| Crystal | Symmetry | Case | Functional | Remark | Result |
|---|---|---|---|---|---|
| HF-mediated Si–N bond cleavage in the Si(NH2)2F-NHSiH3 cluster model of SiN_x in water | - | 6 added explicit waters, c(etchant) = 1 mol/L, along the associative path | LC-ωPBE-D3(BJ)/SMD//B3LYP-D4 | this method missed its lab check; probably overstates the barrier, as another protonated group would leave first; ωB97M-V's Si-N barriers are far below those from measured etch rates | ΔG‡ at 25 °C (maximum rise in G from the reactants or any prior minimum) 60.2 kJ/mol; per-bond log10 TST rate (rate in s⁻¹) for 1 M etchant at T = 25 °C 2.2 |
| Ca-substituted perovskite SrTiO3 (4 Ca on Sr sites per 8 formula units) | - | epitaxial (110) film, in-plane biaxial strain of -2%, single quasirandom supercell in space group Pm, a ≤ b in pseudocubic notation | PBEsol | the same calculation in PBEsol on the r2SCAN+rVV10 structure missed its lab check; for one orientation of the dopants | optical dielectric constant ε_opt (E ∥ a) 6.05; bb component of the electronic dielectric tensor 5.63; ε_∞ along c 6.09 |
| one Cu adatom at the triangular-microfaceted B step of the Au(111) surface | - | - | transition-state theory on r²SCAN+rVV10 | this method missed its lab check on barriers; only a scale, as the barrier is under 3 kT | on-terrace surface-diffusion hopping rate per path at 250 °C 2.5e+11 s⁻¹; on-terrace surface-diffusion hopping rate per path at 400 °C 4.2e+11 s⁻¹ |
| ordered Hf0.5Zr0.5O2 | Pc | Sr_Hf–H_i pair, polar orthorhombic phase, Hf and Zr in alternate (001) planes, charge -3, C1 symmetry, local vibrational mode: the 3rd highest of 3 | RPBE at r²SCAN's lattice | - | wave number within the harmonic approximation 1089 cm^-1 |
| low-density non-crystalline InGaZnO4 (mass density 5.53 g/cm³) | - | Ga atom (bonded to 4 O; 3.27 Å from the defect) at interstitial H (charge +1; as a hydroxyl; nearest metals Ga at 2.4 Å, In at 2.7 Å, Ga at 2.8 Å, Zn at 2.9 Å and Ga at 2.9 Å) | r2SCAN | not checked against measurements; a learned potential made the glass; without the cell's charged background, about 0.2 eV higher per unit of positive charge; with the core hole its sign may differ | initial-state chemical shift of the Ga 1s binding energy from its mean in the defect-free film 0.08 eV; initial-state ΔBE(Ga 1s) vs. the same atom without the defect 0.10 eV |
| amorphous In-Ga-Zn oxide (In:Ga:Zn = 1:1:4) | - | O atom (bonded to 1 Ga and 3 Zn at 1.90 to 2.13 Å), defect-free, quenched sample 1 | r²SCAN with semicore states | such values missed their lab check; a learned potential made the glass | C_Q(¹⁷O) -2.24 MHz |
| silicon-doped InAs (F-43m) with a dopant concentration of 6.6×10²⁰ atoms/cm³ (3.7% of the indium replaced) | - | ordered neutral dopants, r2SCAN+rVV10 lattice parameters of the pristine host, spin-orbit coupling neglected | LAK on r²SCAN geometries | the same calculation in HSE06 missed its lab check | calculated doping-induced band gap change between the host-like band edges -0.136 eV |
| otherwise H-terminated Si(110) | - | reaction SiH2Cl2(g) → SiH2Cl* + Cl* (dissociative adsorption) at two bonded surface atoms (bare Si and bare Si), A = 1.25 nm² per surface cell | r²SCAN+rVV10 | - | zero-point correction to E_a from the adsorbed state 0.00 eV; zero-point vibrational energy (ZPVE) correction to the TS energy, relative to the separated reactants 0.01 eV; ΔZPE_ads before reaction 0.02 eV; zero-point vibrational energy (ZPVE) correction to the reaction energy of the product relative to the separated reactants 0.03 eV |
| rutile stannic oxide | - | O_i defect, charge +1, spin 1/2, about C1 symmetry, nucleus: Sn with 6 O at 2.04 to 2.09 Å, 3.41 Å from the atom with the most spin | r²SCAN on HSE06 geometries | - | Voronoi atomic spin population ρ 0.000 electrons |
| corundum-type gallia | - | Ta_Ga defect, defect charge of +2 | HSE06 | - | interatomic separation r(Ta-O) for the 3 O atoms closest to Ta 1.91 Å; longitudinal force constant Φ_L(Ta–O) for the 3 O atoms nearest to Ta 16.1 eV/Å²; interatomic distance r between Ta and its 4th–6th closest O atoms 2.06 Å; bond-stretching force constant k between Ta and its 4th through 6th closest O atoms 5.2 eV/Å² |
| pristine anatase TiO2(101) | - | etch step *Ti + *OH + HCl(g) → *Ti-Cl + H2O(g) (HCl turning OH into H2O; once the site has reacted with 1 HCl), surface area of 1.16 nm² per cell | r²SCAN+rVV10 | not checked against measurements; the barrier may be largely the molecule's release from another site | activation energy from the adsorbed state 0.55 eV; ΔE_TS (relative to the separated reactants) -0.19 eV; reverse reaction barrier with the products still adsorbed 0.51 eV; overall activation barrier including product desorption (maximum energy increase from any state to a subsequent one) 0.80 eV |
| Ge | Fd-3m | In on Ge's site at the coherent twin boundary on (111), charge 0, with its carrier, as in a heavily doped crystal | HSE06 on r²SCAN geometries (VASP) | not checked against measurements; the cell has little or no gap | segregation energy at the site closest to the fault plane (negative = bound) -0.045 eV |
| amorphous In-Ga-Zn-O (In:Ga:Zn = 5:1:6) | - | In atom (neighbours O at 2.04, 2.10, 2.13, 2.15 and 2.28 Å; nearest metal Zn at 2.91 Å; 2.52 Å from the defect) at interstitial H (charge 0; as H on metal; nearest metals Zn at 1.7 Å, In at 2.5 Å, Zn at 3.1 Å, In at 3.1 Å and In at 3.3 Å) | LAK on r²SCAN geometries | a learned potential made the glass; the structure isn't a minimum in HSE06; this form is never the stable one in HSE06 | N_s↑ − N_s↓ in the atom's PAW sphere -0.004 electrons; spin-up minus spin-down p occupancy of the atom's PAW sphere 0.001 electrons; d-orbital spin population in the atom's PAW sphere 0.005 electrons |
| aqueous cleavage of the Si-Si bond of SiH(OSiH3)(SiH3)-SiH3 (a cluster model of silicon's native oxide) by F⁻ | - | 3 added explicit waters, c(etchant) = 1 mol/L, along the associative path | PBE0-D3(BJ)/SMD//B3LYP-D4 | this method missed its lab check; B3LYP-D4 and ωB97M-V disagree, so the saddle may be misplaced | ΔG‡ at 25 °C (maximum rise in G from the reactants or any prior minimum) 75.8 kJ/mol; per-bond log10 TST rate (rate in s⁻¹) for 1 M etchant at T = 25 °C -0.5 |
| HMe-amd adsorbed on Co(0001) | - | HMe-amd: N,N'-dimethylacetamidine | rev-vdW-DF2 | - | ΔZPE of adsorption 0.04 eV; net Bader charge of the adsorbate -0.36 e; work-function difference between the surface with and without the adsorbate, one adsorbate per 0.85 nm² -1.63 eV; top harmonic vibrational frequency of the adsorbed species 3309 cm^-1 |
| IrAl | Pm-3m | Pd substituting for Ir at the (110) antiphase boundary, 1/2[1-11] shift, after a sideways translation away from the ideal geometry | PBEsol on r²SCAN geometries | not checked against measurements | segregation energy at the site closest to the fault plane (negative = bound) -0.701 eV |
| reaction Ir(EtCp)(cod)(g) + 81/2 O3(g) → Ir(s) + 15 CO2(g) + 81/2 O2(g) + 21/2 H2O(g) | - | cod: 1,5-cyclooctadiene | ωB97M(2) with measured sublimation enthalpies | the same calculation in ωB97M-V missed its lab check | reaction enthalpy at 298 K -161.70 eV |
| Ba2TiO4 member of the Ruddlesden-Popper homologous series | - | (001) film at +2% biaxial strain, space group Cmcm, the ideal Ruddlesden-Popper cell's axes a ≤ b, single domain at 0 K and fixed strain | r²SCAN+rVV10 with PBEsol's Born charges and ε∞ | this method missed its lab check | lowest principal value of the static dielectric constant κ 18.2; second-largest eigenvalue of the total (electronic + ionic) dielectric tensor 27.7; static dielectric constant ε_s (largest principal component) 45.2 |
| amorphous In-Ga-Zn-O (In:Ga:Zn = 4:2:3) | - | O atom (bonded to 2 In and 2 Zn; 3.64 Å from the defect) at interstitial H (charge +1; as a hydroxyl; nearest metals Zn at 2.4 Å, Zn at 2.5 Å, Ga at 2.6 Å, In at 2.7 Å and In at 2.8 Å) | r2SCAN | such values missed their lab check; a learned potential made the glass | C_Q(¹⁷O) 2.32 MHz; electric-field-gradient (EFG) asymmetry η 0.61 |
| ScRu2 | P63/mmc | - | HSE06 | not checked against measurements; this method has a lower state, which isn't used | G/A (ballistic) across (0001) 0.879 ×10¹⁵ S/m²; G/A (ballistic) across (10-10) 0.516 ×10¹⁵ S/m²; G/A (ballistic) across (11-20) 0.533 ×10¹⁵ S/m²; G/A (ballistic) across (10-11) 0.647 ×10¹⁵ S/m²; average Sharvin conductance per unit area over all plane orientations 0.681 ×10¹⁵ S/m² |
| gaseous GaH2(NiPr2)⁻ | - | doublet, anion of: (diisopropylamido)dihydridogallium | ωB97X-D3(BJ) | the ion is at best metastable | E_ZPE 5.618 eV |
| gas-phase fragmentation of the HfS2⁻ anion to S⁻ and neutral HfS | - | - | ωB97M-V//ωB97X-D3(BJ) | not checked against measurements | dissociation energy D_0 4.84 eV |
| SiH3* → SiH2* + H* on the Si-terminated tetragonal MoSi2(112) surface | - | - | harmonic transition-state theory on r²SCAN+rVV10//rev-vdW-DF2 | the same calculation in rev-vdW-DF2 missed its lab check on barriers; the saddle has no imaginary mode on a rigid slab | log10 of the rate constant of the forward reaction in s⁻¹ at 200 °C 9.2; log10 of the rate constant of the forward reaction in s⁻¹ at 300 °C 9.6; log10 of the rate constant of the forward reaction in s⁻¹ at 400 °C 9.9; log10 of the reverse rate constant in s⁻¹ at 300 °C, per site at unit coverages 6.3 |
| the gas-phase dissociation OH → O + H | - | - | ωB97M-V//ωB97X-D3(BJ) | not checked against measurements | D_0 4.39 eV |